* Cu2Al3 (P-3m1), Li_Cu defect, 1 in 12: LDA N(E) within ~0.4 eV of E_F 0.287 states/eV per atom
* YScRuAg (P4mm), (110)-oriented surface, 4.7 Å film: PET-OMat-S (machine-learned potential) surface energy 1.09 J m⁻²